Simulation summary

Calculations on Al2GeSiO7 [No. 8] with WC (remark: doubtful) yield a hole mass (harmonic mean over directions) of 1.843 m_e.
With LDA, we obtain for WMoTe4 (tungsten molybdenum telluride) [No. 187] (at 6 GPa) a hole mass (harmonic mean over directions) of 1.175 m_e.
With rVV10, we obtain for MnSbS3 [R-3] (-2.4% biaxial strain in the (0001) plane, other dimensions held) a hole mass (harmonic mean over directions) of 1.429 m_e, a largest spin moment on one atom of 2.406 μB, an energy relative to the unstrained cell of 12.43 meV/atom and a mean in-plane stress, positive in tension of -4.142 GPa.
Calculations on GeBi3SbTe7 [No. 156] with LDA yield a hole mass (harmonic mean over directions) of 0.142 m_e.
With PBE, we obtain for Mg4S2SeTe [No. 65] a hole mass (harmonic mean over directions) of 0.342 m_e.
With PBE, we obtain for cubic calcium hafnate (remark: doubtful) a hole mass (harmonic mean over directions) of 1.297 m_e.
With r²SCAN, we obtain for HfZrTi2O8 (hafnium zirconium titanium oxide) [No. 47] a hole mass (harmonic mean over directions) of 2.295 m_e.
Calculations on Mo4SSe7 [No. 6] ((001)-plane biaxial strain: +3%, cell clamped out of plane) with PBE+D3(BJ) yield a hole mass (harmonic mean over directions) of 0.784 m_e.
Calculations on TiGeO4 [No. 31] with MS2 yield a hole mass (harmonic mean over directions) of 1.730 m_e.
Calculations on YSc2InN4 (yttrium scandium indium nitride) [No. 25] with PBEsol yield a hole mass (harmonic mean over directions) of 0.411 m_e.
With PBE+D3(BJ), we obtain for W2S3Te [No. 164] (P3m1 configuration, 5% heteroatomic pairs) (remark: doubtful: the gap is so narrow that the bands may be inverted) a hole mass (harmonic mean over directions) of 0.704 m_e.
Calculations on a freestanding sheet of bismuth(III) sulfide with LDA yield a hole mass (harmonic mean over directions) of 0.561 m_e.